{"compound": "OsAl", "space_group": "Pm-3m, #221", "system": "free-standing [110] nanowire (d = 0.8 nm), wire stoichiometry Al8Os8, 16 atoms in the 1D unit cell", "method": "PBEsol on rescaled r²SCAN geometries", "remark": "not checked against measurements; partly reconstructed from the ideal cut", "energy per atom relative to the bulk crystal at 0 K [eV atom⁻¹]": 1.208, "surface excess energy based on nominal area at 0 K [J m-2]": 2.90}
{"compound": "TiSi2", "space_group": "Cmcm, #63", "system": "interstitial sulfur diffusion, sulfur substitutes for and ejects a lattice silicon atom during migration, along [001], where diffusion is fastest", "method": "r²SCAN + harmonic transition-state theory", "remark": "not checked against measurements; an unconverged hop may be higher; most of the impurity would be trapped at vacancies, so a measured diffusivity would be lower", "log10 diffusivity (m²/s, T = 100 °C)": -17.6, "log10 diffusivity (m²/s, T = 400 °C)": -12.6, "log10 diffusivity (m²/s, T = 800 °C)": -10.3, "diffusion activation energy Q (from the slope of the Arrhenius plot at 400 °C) [eV]": 0.83, "log₁₀ of the diffusivity prefactor in m²/s at 400 °C": -6.5}
{"compound": "m-HfO2", "system": "S_{O}–Y_{Hf} pair, lowest-energy configuration for each charge state", "method": "DD-r²SCAN", "remark": "not checked against measurements", "trap level Et − Ev (3+/+) [eV]": 2.08, "∂(ε(+3/+1) − E_VBM)/∂P [meV/GPa]": 0, "pressure coefficient of the energy separation from the (+3/+1) level up to the CBM [meV/GPa]": 8}
{"compound": "indium zinc oxide (amorphous, 2 In per 1 Zn)", "system": "O atom (bonded to 4 In; 3.15 Å from the defect) at interstitial H (charge -1; as H on metal; nearest metals In at 1.8 Å, In at 2.0 Å, Zn at 2.9 Å, Zn at 3.1 Å and In at 3.4 Å)", "method": "r2SCAN", "remark": "not checked against measurements; a learned potential made the glass; usually not the lowest form at this charge; without the cell's charged background, about 0.2 eV higher per unit of positive charge; with the core hole its sign may differ", "O 1s binding energy shift without final-state effects, relative to the O average in the defect-free film [eV]": -0.33, "initial-state chemical shift of the O 1s XPS binding energy from the same atom's defect-free value [eV]": -0.05}
{"compound": "zincblende Si0.5Ge0.5", "system": "Fe_{Si} center, an ordered alloy, charge -2, spin 2, about Td symmetry, nucleus: Fe with 4 Ge at 2.43 Å, part of the defect and with the most spin", "method": "HSE06", "remark": "transition-metal guests' couplings missed their lab check; the orbital term is left out, and may be large", "⁵⁷Fe hyperfine coupling constant A1 (principal values A1, A2, A3 in order of increasing magnitude) [MHz]": -7.79, "⁵⁷Fe principal HFCC (middle of the three by magnitude) [MHz]": -7.79, "principal ⁵⁷Fe hyperfine coupling constant of largest magnitude [MHz]": -7.79, "core spin-polarisation part of the isotropic HFCC a_iso of ⁵⁷Fe [MHz]": -29.3}
{"compound": "the aqueous oxidation of the Si-Si bond of SiH(OH)-Si on an edge of a ten-atom cage cut from silicon and capped with H, as on a (100) face (a cluster model of silicon) by peracetic acid with HF", "system": "3 further explicit waters, etchant at 1 mol/L, its parts already together, multistep oxidation", "method": "ωB97M-V/SMD//B3LYP-D4", "remark": "this method missed its lab check; the change with temperature is unreliable", "Δ‡G at 80 °C (greatest increase from the reactants or any preceding local minimum) [kJ/mol]": 83.5, "log10(k_Eyring/s⁻¹) per bond at 80 °C with 1 mol/L pre-associated etchant": 0.5}
{"compound": "the reaction CH2C(O)CHCCH* → CH2C(O)CHCC* + H* on Al/Ru-terminated RuAl(110)", "method": "rev-vdW-DF2", "remark": "not checked against measurements", "reaction energy with each species adsorbed separately [eV]": -0.17}
{"compound": "ZrAl", "space_group": "Cmcm, #63", "system": "added Zr atom, occupying an Al site after displacing its Al atom", "method": "LAK + defect scattering theory", "remark": "not checked against measurements; less reliable, as a host atom has left its site; may depend on the cell's size; another form may be the real one", "Tr(Δρ0)/(3c) (c → 0) [μΩ cm per at.%]": 56.3}
{"compound": "pristine Mo(110)", "system": "band of the symmetric Mo-N stretch of N bonded to two C and two Mo (mixed with the motion of the slab's own bonds; one mode per cell) at the reacting site before the step NMe2* + H* → HNMe2 (earlier: HNMe2 dissociates at a bond to H), A_cell = 1.1 nm²", "method": "r²SCAN+rVV10", "remark": "not checked against measurements", "surface-normal component of the infrared intensity per cell [km/mol]": 2.0}
{"compound": "gaseous P(NEtMe)2(OH)", "system": "name: bis(ethylmethylamino)(hydroxy)phosphine", "method": "ωB97X-D3(BJ)", "shortest distance from the central phosphorus atom to a ligand nitrogen atom [angstrom]": 1.685, "longest P–N distance from the central atom to a ligand [angstrom]": 1.703, "d(P–O) [angstrom]": 1.657, "N-P-N bond angle [degrees]": 110, "smallest N–P–O bond angle [degrees]": 95, "maximum bond angle θ(N-P-O) [degrees]": 99}
{"compound": "bare (100) facet of NiO", "system": "ligand transfer O* + CCl4 → O-CCl3* + Cl*, which hands Cl to a top Ni atom (originally bonded to 5 O), A = 1.38 nm² per surface cell", "method": "RPBE//r²SCAN+rVV10", "remark": "not checked against measurements; other bonds change too", "reaction energy referenced to the separated reactants [eV]": -0.96}
{"compound": "reaction Rh(CH2CHCHCH2)(Cp)* → Rh(CH2CHCCH2)(Cp)* + H* on Rh(111) precovered with 7.6 CO per nm²", "system": "lateral cell area: 1.57 nm²", "method": "RPBE//rev-vdW-DF2", "remark": "an adsorbate's ring lies on the surface, and has nearly left its metal; the reactant is unbound in this method, so this means little", "activation energy from the adsorbed reactant [eV]": 1.58}
{"compound": "gas-phase dissociative ionization e⁻ + SbCl2(OSiMe3) → SbCl(OSiMe3) + Cl⁺ + 2 e⁻", "method": "r²SCAN-D4//ωB97X-D3(BJ)", "remark": "not checked against measurements", "thermochemical threshold at 0 K [eV]": 16.58}
{"compound": "cubic Y2O3", "system": "F_{O}–Ge_{Y} pair, charge -2, on the Y site with 6 O at 2.25 to 2.33 Å, atom: Ge with 2 O at 1.96 to 1.99 Å, part of the defect", "method": "r2SCAN", "ground-state q_Bader(Ge) [e]": 0.16}
{"compound": "wurtzite AlN", "space_group": "P63mc", "system": "Ta on Al's site, neutral, 2 unpaired electrons", "method": "HSE06 (partly with r²SCAN force constants) + T-matrix", "remark": "not checked against measurements; leaves out scattering by the defect's spin or reorientation", "lowest resonant phonon-scattering frequency, sharp or broad, from the scattering phase shifts [THz]": 2.9}
{"compound": "β-Si3N4(0001) with surface densities of 6.0 nm⁻² for NH2 and 6.0 nm⁻² for NH", "system": "band of the rock of NH2 bonded to Hf (one mode per cell) at the reacting site after the step N-HfCl2(NH2)* + NH3 → N-HfCl(NH2)2* + HCl (earlier: HfCl4 binds at N-H and loses Cl as HCl, then NH3 replaces the grafted group's Cl with NH2, releasing HCl), A_cell = 1.5 nm²", "method": "r²SCAN+rVV10", "remark": "the product may have lower forms; less sure, as it couples to atoms that were held", "participation of the named motion in the band [%]": 63}
{"compound": "4H-SiC", "space_group": "P63mc, #186", "system": "C_{Si}–F_{C} pair, hk configuration, Si(h) and C(k) sites, total magnetic moment 1 μ_B for q = +2 and 0 μ_B for q = +1", "method": "HSE06", "remark": "may be a broken-symmetry spin state; such energies were too low in their lab check", "Eem for electron capture at q = +2 (vertical, if radiative) [eV]": 0.99, "vertical photoionization energy for electron emission from charge state +1 [eV]": 1.87, "vertical emission energy for radiative capture of a hole by the defect in charge state +1 [eV]": 1.27, "vertical photoionization energy for hole emission from charge state +2 [eV]": 2.15}
{"compound": "reaction CoCp2(g) + 1/3 (CH3)2NNH2(g) → Co(s) + 2 CpH(g) + 2/3 HCN(g)", "method": "rev-vdW-DF2", "remark": "this method missed its lab check, putting depositions too far uphill", "ΔE_rxn (electronic) [eV]": 0.64, "reaction free energy at 200 °C with each gas at 1 bar [eV]": -0.48, "reaction free energy at 300 °C with each gas at 1 bar [eV]": -0.69, "reaction free energy at 400 °C with each gas at 1 bar [eV]": -0.90}
{"compound": "α-Al2O3", "space_group": "R-3c, #167", "system": "Ga_{Al}–Va_{O} pair, charge -1, spin 1/2, about C1 symmetry, nucleus: Ga with 3 O at 1.99 to 2.21 Å, part of the defect and with the most spin", "method": "PBEsol on HSE06 geometries", "CQ(⁶⁹Ga) [MHz]": 55.5, "spin density integrated over the atom's Voronoi cell [electrons]": 0.285}
{"compound": "O vacancy with 2 Al substituting for 2 neighboring Hf near the a-HfO2/a-In2O3 interface", "system": "at a depth of 1.0 Å in amorphous HfO2 from interface 1", "method": "TASK", "remark": "one site in one model; a metastable level in HSE06; involves a charge at which the stack's own anions bond to each other; the same calculation in HSE06 missed its lab check", "(+2/+1) charge transition level above the VBM of amorphous In2O3 [eV]": 0.49}
{"compound": "C2H5 adsorbed on the Al-terminated Al3Ti(110) surface pre-covered by 10.7 C nm⁻²", "system": "lateral cell area: 1.4 nm²", "method": "rev-vdW-DF2", "remark": "the surface itself rearranges; the layer rearranges into a lower form than its reference; the layer has a lower arrangement that the search missed; may include a further rebuilding of the surface", "minimum bond length from adsorbed-species carbon to surface aluminum [angstrom]": 1.98, "longest C-H bond length in the adsorbate [angstrom]": 1.11, "carbon–carbon bond length in the adsorbate [angstrom]": 1.54}
{"compound": "the aqueous cleavage of the Si-N bond of Si(OH)3-NH2 (a cluster model of silicon nitride) by HF2⁻", "system": "no further explicit waters, etchant at 1 mol/L, associative path", "method": "LC-ωPBE-D3(BJ)/SMD//B3LYP-D4", "remark": "this method missed its lab check; the change with temperature is unreliable; with so few waters the barrier may be far off; ωB97M-V's Si-N barriers are far below those from measured etch rates", "decadic logarithm of the Eyring–Polanyi rate per bond in s⁻¹ at 80 °C with etchant at 1 mol dm⁻³": 3.1}
{"compound": "amorphous oxide with a metal composition of In:Ga:Zn = 1:1:2", "system": "O atom (bonded to 2 Ga and 1 Zn; 2.54 Å from the defect) at interstitial H (charge -1; as H on metal; nearest metals Ga at 1.7 Å, In at 1.9 Å, Zn at 2.8 Å, Zn at 2.9 Å and Zn at 3.2 Å)", "method": "HSE06 on r²SCAN geometries", "remark": "such values missed their lab check; a learned potential made the glass; usually not the lowest form at this charge", "¹⁷O NMR quadrupolar coupling parameter C_Q [MHz]": 5.40}
{"compound": "rhombohedral LaAlO3", "space_group": "R-3c, #167", "system": "B_{O} center", "method": "r²SCAN with HSE06 band edges", "remark": "r2SCAN misplaces the host's 4f levels; the host's gap may be too narrow", "trap level Et − Ev (3+/2+) [eV]": 3.33, "trap depth Ec − Et (3+/2+) [eV]": 1.99, "trap level Et − Ev (2+/−) [eV]": 3.66, "trap depth Ec − Et (2+/−) [eV]": 1.66, "trap level Et − Ev (−/2−) [eV]": 4.34, "trap depth Ec − Et (−/2−) [eV]": 0.98}